Calculated properties

- gas-phase ion-pair formation e⁻ + AsMe2(NEtMe) → AsMe2⁻ + NEtMe⁺ (rearranged) + e⁻: B2GP-PLYP-D3(BJ)//ωB97X-D3(BJ) (remark: not checked against measurements) thermochemical threshold energy at 0 K 6.98 eV
- fifth transition state in the aqueous cleavage of the Si-N bond of SiF3-NHSiF3 (a cluster model of silicon nitride) by water (helped by H3PO4), 3 further explicit waters, etchant at 1 mol/L, associative path; at this point: Si-O breaks and H transfer: ωB97M-V/SMD//B3LYP-D4 Si-N Wiberg bond order (bond to the leaving group) 0.48, intrinsic atomic orbital charge on the central Si 2.00 e, intrinsic atomic orbital charge on the leaving N -1.01 e